First-principles data

crystal; symmetry; case; functional; remark; result
Li2TaNbO6; R-3; +1.6% biaxial strain in the (0001) plane, other dimensions held; DFT (PBEsol); -; "hole conductivity effective mass (directional harmonic mean) 1.812 mₑ; strain energy Es 4.504 meV atom⁻¹; average in-plane stress (σxx + σyy)/2 (tensile > 0) 4.737 GPa"
Sc5InN6; C2/m, no. 12; ε_biax = +1% in the (100) plane; AM05; -; calculated min. direct gap 1.240 eV
Hf5CO4; R-3m; -; MACE-MPA-0 (machine-learned potential); -; "elastic stiffness c44 89.63 GPa; Poisson's ratio (Hill) 0.345; longitudinal acoustic velocity (polycrystalline average) 5.204 km s⁻¹; aggregate shear-wave velocity VS 2.533 km s⁻¹; Debye temperature from elastic constants 372.0 K"
Mg2Pd; P6222, no. 180; -; EAM (force field); doubtful: it relaxed to a cell whose proportions differ from the given one's by over 8%; mean atomic volume 20.5 A^3/atom
GaAl3P4; Pmm2, no. 25; -; MACE-MPA-0 (machine-learned potential); doubtful: it relaxed to a cell whose proportions differ from the given one's by over 8%; ΔHf -0.33 eV/atom
FePtPdNi; P2/m, no. 10; -; EAM (force field); -; frequency of the lowest Γ-point optical mode (negative values denote imaginary frequencies) 32.48 cm-1
HfZrS2Se2; P-3m1, no. 164; +2% [1-100] uniaxial strain; PBE+D3(BJ); -; frequency of the lowest Γ-point optical mode (negative values denote imaginary frequencies) 28.09 cm-1
CoNi2B3; C2/m; at 6 GPa; r2SCAN meta-GGA; -; mean atomic volume 7.7 A^3/atom
Ge3Sn; P3m1, no. 156; -; TPSS; -; calculated E_gap 0.00 eV
InYSb2N4; Pmm2, no. 25; -; AM05; doubtful: it includes the strain energy of another functional's geometry; ΔHf -0.15 eV/atom
2H-WSSe; P63mc, no. 186; -; MACE-MPA-0+D3(BJ) (machine-learned potential); -; "elastic stiffness c44 19.40 GPa; Poisson's ratio (Hill) 0.212"
AgInW2O8; P2/c, no. 13; ε_biax = -1.6% in the (001) plane; r2SCAN meta-GGA; -; "strain energy Es 4.012 meV atom⁻¹; average in-plane stress (σxx + σyy)/2 (tensile > 0) -2.978 GPa"